First-principles data

formula	space group	functional	remark	highest phonon wavenumber at q = 0 (without LO–TO splitting) [cm⁻¹]
Ca3Sn	P63/mmc	PBEsol	without LO-TO splitting	220